Simulation summary

At the r2SCAN+rVV10 level, a surface Cu atom (bonded to H and 9 Cu; level with the adsorbate-free surface's top heavy atom; one of 3 alike) beside reacted HI (split into I (on Cu) and H (on Cu)) on Cu(111) (clean surface) (coverage 1.14 × 10¹⁴ cm⁻²) (remark: other products may be lower) shows a Cu–H bond length of 1.73 Å, a length of the shortest copper–copper bond of 2.49 Å and a length of the longest copper–copper bond of 2.56 Å.